Simulation summary

formula  symmetry  functional  density of states within about 0.2 eV of the Fermi energy [states/eV per atom]
TiTaSe4  C2/m  MS-PBEl  0.409
CaRuFeP2  I-4m2  r²SCAN  0.333